Calculated properties

Formula; System; Functional; Calculated band gap [eV]
Ge3S5Se; sheet; DFT-PBE; 0.26